First-principles data

* ordered In₀.₇₅Ga₀.₂₅Te (space group R3̄m, no. 166): GGA-PBEsol volume 28.0 Å3/atom
* IrTa₃ (space group Pm3̄n, no. 223): BEEF-vdW volume 17.3 Å3/atom
* ordered CuIn₀.₅Al₀.₅Te₂ (space group I4̄2m, no. 121): HSE06 volume 29.0 Å3/atom
* La2PdAgGe2 (space group P-6m2): SevenNet-l3i5 (machine-learned potential) volume 23.9 Å3/atom
* ordered ZrIrSi₀.₅Ge₀.₅ (space group Pmn2₁, no. 31): SevenNet-0 (machine-learned potential) volume 16.8 Å3/atom
* Ba2SnAl (space group Cm): PET-OMat-S (machine-learned potential) volume 43.3 Å3/atom
* L12 Al₃Ti (space group Pm3̄m, no. 221): OFR2 volume 15.3 Å3/atom
* F₂NiPt (space group R3̄m, no. 166): GGA-PBEsol volume 15.3 Å3/atom
* Na2CdBr2Cl2 (space group Cmmm): SCAN+rVV10 volume 25.5 Å3/atom
* RuRh8 (space group I4/mmm): GGA-PBEsol volume 13.5 Å3/atom
* La2Sr2Zn (space group Fmmm): SevenNet-l3i5 (machine-learned potential) volume 39.3 Å3/atom
* Al₄OsRu (space group Pmc2₁, no. 26): r²SCAN volume 13.9 Å3/atom